According to scalar-relativistic LDA, a free pair of neutral magnesium and arsenic atoms (lowest-energy electronic solution found, classical scattering integral over the repulsive part of the pair potential, energy as E$_{CM}$) (remark: not checked against measurements) has a momentum-transfer cross section at 100 eV of 3.04 Å², a momentum-transfer cross section at 300 eV of 1.77 Å², a momentum-transfer cross section at 1000 eV of 0.880 Å² and a momentum-transfer cross section at 3000 eV of 0.402 Å².
At the scalar-relativistic MP2 level, an isolated pair of neutral Li and S atoms (lowest electronic state found, classical scattering by the repulsive part of the potential, by centre-of-mass energy) (remark: not checked against measurements; less sure, as one determinant describes the pair poorly) shows a momentum-transfer cross section at 1000 eV of 0.248 Å² and a momentum-transfer cross section at 3000 eV of 0.0761 Å².
According to scalar-relativistic r2SCAN, a free pair of neutral niobium and iridium atoms (lowest-energy electronic solution found, classical scattering integral over the repulsive part of the pair potential, energy as E$_{CM}$) (remark: not checked against measurements) has a momentum-transfer cross section at 100 eV of 4.79 Å², a momentum-transfer cross section at 300 eV of 3.27 Å², a momentum-transfer cross section at 1000 eV of 1.95 Å² and a momentum-transfer cross section at 3000 eV of 1.09 Å².
At the scalar-relativistic PBE0 level, a free pair of neutral antimony and lead atoms (lowest-energy electronic solution found, classical scattering integral over the repulsive part of the pair potential, energy as E$_{CM}$) (remark: not checked against measurements) shows a momentum-transfer cross section at 100 eV of 5.98 Å², a momentum-transfer cross section at 300 eV of 3.97 Å², a momentum-transfer cross section at 1000 eV of 2.32 Å² and a momentum-transfer cross section at 3000 eV of 1.30 Å².
At the scalar-relativistic PBE0 level, a free pair of neutral manganese and bromine atoms (lowest-energy electronic solution found, classical scattering integral over the repulsive part of the pair potential, energy as E$_{CM}$) (remark: not checked against measurements) shows a momentum-transfer cross section at 100 eV of 3.86 Å², a momentum-transfer cross section at 300 eV of 2.38 Å², a momentum-transfer cross section at 1000 eV of 1.26 Å² and a momentum-transfer cross section at 3000 eV of 0.623 Å².
According to scalar-relativistic PBE0, a free pair of neutral nickel and copper atoms (lowest-energy electronic solution found, classical scattering integral over the repulsive part of the pair potential, energy as E$_{CM}$) (remark: not checked against measurements) has a momentum-transfer cross section at 100 eV of 3.36 Å², a momentum-transfer cross section at 300 eV of 2.11 Å², a momentum-transfer cross section at 1000 eV of 1.11 Å² and a momentum-transfer cross section at 3000 eV of 0.580 Å².
According to scalar-relativistic ωB97M-V, a free pair of neutral selenium and strontium atoms (lowest-energy electronic solution found, classical scattering integral over the repulsive part of the pair potential, energy as E$_{CM}$) (remark: not checked against measurements) has a momentum-transfer cross section at 100 eV of 4.77 Å², a momentum-transfer cross section at 300 eV of 2.85 Å², a momentum-transfer cross section at 1000 eV of 1.49 Å² and a momentum-transfer cross section at 3000 eV of 0.785 Å².
According to scalar-relativistic LDA, an isolated pair of neutral O and Cu atoms (lowest electronic state found, classical scattering by the repulsive part of the potential, by centre-of-mass energy) (remark: not checked against measurements) has a momentum-transfer cross section at 100 eV of 2.10 Å², a momentum-transfer cross section at 300 eV of 1.21 Å², a momentum-transfer cross section at 1000 eV of 0.603 Å² and a momentum-transfer cross section at 3000 eV of 0.270 Å².
At the scalar-relativistic MP2 level, a free pair of neutral magnesium and ruthenium atoms (lowest-energy electronic solution found, classical scattering integral over the repulsive part of the pair potential, energy as E$_{CM}$) (remark: not checked against measurements; less sure, as one determinant describes the pair poorly) shows a momentum-transfer cross section at 100 eV of 3.51 Å², a momentum-transfer cross section at 300 eV of 2.09 Å², a momentum-transfer cross section at 1000 eV of 1.02 Å² and a momentum-transfer cross section at 3000 eV of 0.487 Å².
According to scalar-relativistic r2SCAN, a free pair of neutral nitrogen and antimony atoms (lowest-energy electronic solution found, classical scattering integral over the repulsive part of the pair potential, energy as E$_{CM}$) (remark: not checked against measurements) has a momentum-transfer cross section at 100 eV of 3.05 Å², a momentum-transfer cross section at 300 eV of 1.74 Å², a momentum-transfer cross section at 1000 eV of 0.845 Å² and a momentum-transfer cross section at 3000 eV of 0.374 Å².
At the scalar-relativistic ωB97M-V level, an isolated pair of neutral Nb and La atoms (lowest electronic state found, classical scattering by the repulsive part of the potential, by centre-of-mass energy) (remark: not checked against measurements) shows a momentum-transfer cross section at 100 eV of 5.36 Å², a momentum-transfer cross section at 300 eV of 3.49 Å², a momentum-transfer cross section at 1000 eV of 1.93 Å² and a momentum-transfer cross section at 3000 eV of 1.05 Å².
According to scalar-relativistic LDA, a free pair of neutral bromine and tellurium atoms (lowest-energy electronic solution found, classical scattering integral over the repulsive part of the pair potential, energy as E$_{CM}$) (remark: not checked against measurements) has a momentum-transfer cross section at 100 eV of 5.16 Å², a momentum-transfer cross section at 300 eV of 3.22 Å², a momentum-transfer cross section at 1000 eV of 1.78 Å² and a momentum-transfer cross section at 3000 eV of 0.930 Å².